{"compound": "Al2Tm5Si", "space_group": "Fmmm", "method": "DFT-r2SCAN", "energy of formation [eV per atom]": -0.47}
{"compound": "Sc4TiNi2Si", "space_group": "Ima2", "method": "DFT-PBE", "energy of formation [eV per atom]": -0.46}
{"compound": "TiTaC2", "space_group": "R-3m", "method": "DFT-PBE", "energy of formation [eV per atom]": -0.77}
{"compound": "NbCuBe4", "space_group": "Cmmm", "method": "DFT-r2SCAN", "energy of formation [eV per atom]": -0.17}
{"compound": "RbFeZnP2", "space_group": "Cccm", "method": "DFT-r2SCAN", "energy of formation [eV per atom]": -0.50}
{"compound": "EuB2O3F2", "space_group": "Pnc2", "method": "DFT-r2SCAN", "energy of formation [eV per atom]": -3.10}
{"compound": "WFe2Si", "space_group": "P3m1", "method": "DFT-r2SCAN", "energy of formation [eV per atom]": -0.08}
{"compound": "Ga2Fe6C", "space_group": "Fm-3m", "method": "DFT-r2SCAN", "energy of formation [eV per atom]": 0.03}
{"compound": "ScFeLiS3", "space_group": "P6322", "method": "DFT-r2SCAN", "energy of formation [eV per atom]": -1.47}
{"compound": "rock-salt SrSe", "space_group": "Fm-3m", "method": "DFT-r2SCAN", "energy of formation [eV per atom]": -2.38, "experimental value": "formation enthalpy = -2.104 eV/atom (298.15 K)"}
{"compound": "TaYKCsO5", "space_group": "P4/n", "method": "DFT-r2SCAN", "energy of formation [eV per atom]": -2.93}
{"compound": "TlFeAs", "space_group": "P4/mmm", "method": "DFT-r2SCAN", "energy of formation [eV per atom]": -0.04}